Calculated properties

| formula | symmetry | functional | PDOS(E$_F$) of palladium 4d orbitals per eV per atom of Pd | PDOS(E$_F$) of gold 5d orbitals per eV per atom of Au | PDOS(E$_F$) of boron 2p orbitals per eV per atom of B |
|---|---|---|---|---|---|
| Pd3AuB | Pm-3m | r2SCAN | 0.065 | 0.028 | 0.092 |